{"compound": "Ca3CoIrO6", "space_group": "C2/c", "method": "r2SCAN+U shifted to the HSE06 gap", "zero-frequency electronic refractive index": 2.23, "high-frequency relative permittivity": 4.98, "RI at 589 nm": 1.93, "double refraction at long wavelengths": 0.208, "refractive-index anisotropy at 589 nm": 0.629, "direct absorption onset at α = 1 μm⁻¹ [eV]": 1.74}
{"compound": "Br2HgN2", "space_group": "C2/m", "method": "r2SCAN+rVV10 shifted to the HSE06 gap", "zero-frequency electronic refractive index": 1.85, "high-frequency relative permittivity": 3.42, "RI at 589 nm": 1.90, "double refraction at long wavelengths": 0.259, "refractive-index anisotropy at 589 nm": 0.288, "Abbe number (νd)": 24}
{"compound": "Ba2BrEuO3", "space_group": "P4/nmm", "method": "r2SCAN shifted to the HSE06 gap", "zero-frequency electronic refractive index": 1.83, "high-frequency relative permittivity": 3.36, "RI at 589 nm": 1.86, "double refraction at long wavelengths": 0.016, "refractive-index anisotropy at 589 nm": 0.028, "Abbe number (νd)": 37}
{"compound": "GaInS2Se2Zn", "space_group": "P1", "method": "r2SCAN shifted to the HSE06 gap", "zero-frequency electronic refractive index": 2.44, "high-frequency relative permittivity": 5.95, "RI at 589 nm": 2.61, "double refraction at long wavelengths": 0.022, "refractive-index anisotropy at 589 nm": 0.034, "direct absorption onset at α = 1 μm⁻¹ [eV]": 2.62}
{"compound": "BaO7Os2Rb2", "space_group": "I4/mmm", "method": "r2SCAN shifted to the HSE06 gap", "zero-frequency electronic refractive index": 2.57, "high-frequency relative permittivity": 6.63, "RI at 589 nm": 3.06, "double refraction at long wavelengths": 0.273, "refractive-index anisotropy at 589 nm": 0.623, "direct absorption onset at α = 1 μm⁻¹ [eV]": 2.40}
{"compound": "AtLiO3", "space_group": "P63", "method": "r2SCAN shifted to the HSE06 gap", "zero-frequency electronic refractive index": 2.22, "high-frequency relative permittivity": 4.91, "RI at 589 nm": 2.30, "double refraction at long wavelengths": 0.153, "refractive-index anisotropy at 589 nm": 0.171, "Abbe number (νd)": 20}
{"compound": "MgNaP", "space_group": "P4/nmm", "method": "r2SCAN shifted to the HSE06 gap", "zero-frequency electronic refractive index": 2.44, "high-frequency relative permittivity": 5.96, "RI at 589 nm": 2.67, "double refraction at long wavelengths": 0.065, "refractive-index anisotropy at 589 nm": 0.094, "direct absorption onset at α = 1 μm⁻¹ [eV]": 2.59}
{"compound": "C24H24I2S2Si2", "space_group": "P-1", "method": "r2SCAN+rVV10 shifted to the HSE06 gap", "zero-frequency electronic refractive index": 2.00, "high-frequency relative permittivity": 4.00, "RI at 589 nm": 2.15, "double refraction at long wavelengths": 0.683, "refractive-index anisotropy at 589 nm": 1.073, "direct absorption onset at α = 1 μm⁻¹ [eV]": 1.94}
{"compound": "BiCu2GaSe4", "space_group": "I-42m", "method": "r2SCAN+rVV10 shifted to the HSE06 gap", "zero-frequency electronic refractive index": 3.08, "high-frequency relative permittivity": 9.51, "RI at 589 nm": 3.82, "double refraction at long wavelengths": 0.114, "refractive-index anisotropy at 589 nm": 0.463, "direct absorption onset at α = 1 μm⁻¹ [eV]": 1.69}
{"compound": "TlHg2AlCl4", "space_group": "P1", "method": "r2SCAN+rVV10 shifted to the HSE06 gap", "zero-frequency electronic refractive index": 2.23, "high-frequency relative permittivity": 4.97, "RI at 589 nm": 2.51, "double refraction at long wavelengths": 0.322, "refractive-index anisotropy at 589 nm": 0.687, "direct absorption onset at α = 1 μm⁻¹ [eV]": 2.48}
{"compound": "CuSe7SnTb3", "space_group": "P63", "method": "r2SCAN shifted to the HSE06 gap", "zero-frequency electronic refractive index": 2.82, "high-frequency relative permittivity": 7.97, "RI at 589 nm": 3.20, "double refraction at long wavelengths": 0.009, "refractive-index anisotropy at 589 nm": 0.087, "direct absorption onset at α = 1 μm⁻¹ [eV]": 2.20}
{"compound": "AcBaFeO4", "space_group": "I4mm", "method": "r2SCAN+U shifted to the HSE06 gap", "zero-frequency electronic refractive index": 2.12, "high-frequency relative permittivity": 4.50, "RI at 589 nm": 2.19, "double refraction at long wavelengths": 0.007, "refractive-index anisotropy at 589 nm": 0.005, "Abbe number (νd)": 22}
{"compound": "Br2Cl4K2Tc", "space_group": "C2/m", "method": "r2SCAN+rVV10 shifted to the HSE06 gap", "zero-frequency electronic refractive index": 1.95, "high-frequency relative permittivity": 3.79, "RI at 589 nm": 2.04, "double refraction at long wavelengths": 0.098, "refractive-index anisotropy at 589 nm": 0.133, "Abbe number (νd)": 12}
{"compound": "HgI4Sn2", "space_group": "R-3m", "method": "r2SCAN+rVV10 shifted to the HSE06 gap", "zero-frequency electronic refractive index": 2.66, "high-frequency relative permittivity": 7.07, "RI at 589 nm": 3.02, "double refraction at long wavelengths": 0.011, "refractive-index anisotropy at 589 nm": 0.055, "direct absorption onset at α = 1 μm⁻¹ [eV]": 2.40}
{"compound": "Cl3InMg", "space_group": "Pnma", "method": "r2SCAN+rVV10 shifted to the HSE06 gap", "zero-frequency electronic refractive index": 2.04, "high-frequency relative permittivity": 4.16, "RI at 589 nm": 2.16, "double refraction at long wavelengths": 0.117, "refractive-index anisotropy at 589 nm": 0.243, "direct absorption onset at α = 1 μm⁻¹ [eV]": 2.69}
{"compound": "C14H18Cl2N2Pd", "space_group": "P-1", "method": "r2SCAN+rVV10 shifted to the HSE06 gap", "zero-frequency electronic refractive index": 1.78, "high-frequency relative permittivity": 3.15, "RI at 589 nm": 1.81, "double refraction at long wavelengths": 0.193, "refractive-index anisotropy at 589 nm": 0.209, "Abbe number (νd)": 29}
{"compound": "RbMgAsO4·6H2O", "space_group": "Pmn21", "method": "r2SCAN+rVV10 shifted to the HSE06 gap", "zero-frequency electronic refractive index": 1.52, "high-frequency relative permittivity": 2.32, "RI at 589 nm": 1.53, "double refraction at long wavelengths": 0.004, "refractive-index anisotropy at 589 nm": 0.005, "Abbe number (νd)": 69}
{"compound": "Al(OH)2At·2H2O", "space_group": "C2/c", "method": "r2SCAN+rVV10 shifted to the HSE06 gap", "zero-frequency electronic refractive index": 1.72, "high-frequency relative permittivity": 2.97, "RI at 589 nm": 1.76, "double refraction at long wavelengths": 0.061, "refractive-index anisotropy at 589 nm": 0.064, "Abbe number (νd)": 29}
{"compound": "InNa3O4Rb2", "space_group": "Pnnm", "method": "r2SCAN shifted to the HSE06 gap", "zero-frequency electronic refractive index": 1.71, "high-frequency relative permittivity": 2.94, "RI at 589 nm": 1.76, "double refraction at long wavelengths": 0.014, "refractive-index anisotropy at 589 nm": 0.014, "Abbe number (νd)": 19}
{"compound": "Br6CuIrK", "space_group": "C2", "method": "r2SCAN+rVV10 shifted to the HSE06 gap", "zero-frequency electronic refractive index": 2.17, "high-frequency relative permittivity": 4.71, "RI at 589 nm": 2.01, "double refraction at long wavelengths": 0.267, "refractive-index anisotropy at 589 nm": 0.243, "direct absorption onset at α = 1 μm⁻¹ [eV]": 1.48}
{"compound": "K2CaP2O7", "space_group": "P21/c", "method": "r2SCAN shifted to the HSE06 gap", "zero-frequency electronic refractive index": 1.57, "high-frequency relative permittivity": 2.45, "RI at 589 nm": 1.58, "double refraction at long wavelengths": 0.020, "refractive-index anisotropy at 589 nm": 0.021, "Abbe number (νd)": 78}
{"compound": "Ge3I8Mn", "space_group": "R-3m", "method": "r2SCAN+U+rVV10 shifted to the HSE06 gap", "zero-frequency electronic refractive index": 2.62, "high-frequency relative permittivity": 6.87, "RI at 589 nm": 2.87, "double refraction at long wavelengths": 0.125, "refractive-index anisotropy at 589 nm": 0.189, "Abbe number (νd)": 7.9}
{"compound": "La2(SeO3)3", "space_group": "P-1", "method": "r2SCAN shifted to the HSE06 gap", "zero-frequency electronic refractive index": 1.86, "high-frequency relative permittivity": 3.45, "RI at 589 nm": 1.89, "double refraction at long wavelengths": 0.128, "refractive-index anisotropy at 589 nm": 0.138, "Abbe number (νd)": 38}
{"compound": "K8I3BrCl4", "space_group": "R-3m", "method": "r2SCAN shifted to the HSE06 gap with spin–orbit coupling", "zero-frequency electronic refractive index": 1.64, "high-frequency relative permittivity": 2.68, "RI at 589 nm": 1.67, "double refraction at long wavelengths": 0.005, "refractive-index anisotropy at 589 nm": 0.005, "Abbe number (νd)": 34}